First-principles data

compound, system, theory, remark, result
amorphous In-Ga-Zn oxide (In:Ga:Zn = 2:1:3), "O atom (neighbours Zn at 1.92 Å (which has 4 O), Zn at 2.02 Å (4 O), In at 2.16 Å (5 O), Zn at 2.16 Å (4 O); 2.25 Å from the defect) at an O vacancy (charge 0; the missing O was bonded to 3 In and 1 Zn; nearest metals In at 1.9 Å, Zn at 2.3 Å, In at 2.4 Å, In at 2.5 Å and Zn at 2.8 Å), 1 eV broadening, energy scale calibrated to ZnO's measured peak", r2SCAN with half a core hole, not checked against measurements; a learned potential made the glass; it may ionize in a larger cell, "O K-edge absorption cross section at the 1st of 4 peaks 0.82 Mb; cross section at the 2nd of 4 maxima in the O K-edge NEXAFS 0.83 Mb; O K-edge XAS peak height (absolute cross section, 3rd of 4 peaks) 1.06 Mb; O K-edge absorption cross section at the 4th of 4 peaks 1.04 Mb"
amorphous InGaZnO4 with a low mass density of 5.24 g cm⁻³, "O atom (neighbours Ga at 1.88 Å (which has 4 O), Zn at 2.01 Å (4 O), Zn at 2.02 Å (4 O), Zn at 2.14 Å (4 O)), quenched sample no. 8, free of defects, convolved with a 1 eV broadening function, energies calibrated on the observed peak of ZnO", r2SCAN with half a core hole, not checked against measurements; a learned potential made the glass, O K-edge absorption cross section at the 1st of 2 peaks 1.54 Mb; cross section at the 2nd of 2 maxima in the O K-edge NEXAFS 0.51 Mb
amorphous gallium-zinc oxide (1:2 Ga:Zn), "O atom (neighbours Zn at 1.90 Å (which has 4 O), Zn at 1.93 Å (4 O), Zn at 1.98 Å (4 O), Zn at 2.08 Å (4 O)), quenched structure 7 without defects, reorganized into a lower-energy form, spectrum broadened by 1 eV, energy scale aligned using the measured ZnO peak", r2SCAN with a full core hole, not checked against measurements; a learned potential made the glass, "O K-edge absorption cross section at the 1st of 4 peaks 0.95 Mb; cross section at the 2nd of 4 maxima in the O K-edge NEXAFS 0.89 Mb; O K-edge XAS peak height (absolute cross section, 3rd of 4 peaks) 0.57 Mb; O K-edge absorption cross section at the 4th of 4 peaks 0.45 Mb"
a-In–Ga–Zn–O with cation ratio In:Ga:Zn = 2:3:1, "O atom (neighbours Ga at 2.04 Å (which has 5 O), In at 2.13 Å (5 O), Ga at 2.17 Å (5 O), In at 2.18 Å (5 O)), quenched structure 6 without defects, reorganized into a lower-energy form, spectrum broadened by 1 eV, energy scale aligned using the measured ZnO peak", LAK with a full core hole on r2SCAN geometries, not checked against measurements; a learned potential made the glass, O K-edge absorption cross section at the 1st of 2 peaks 1.12 Mb; cross section at the 2nd of 2 maxima in the O K-edge NEXAFS 0.67 Mb